Formula	Functional	Remark	Interfacial work of separation [J m-2]
rutile ruthenium dioxide (101) on top of grossite calcium dialuminate (100)	r²SCAN+rVV10	this method failed a lab check: work of separation	1.18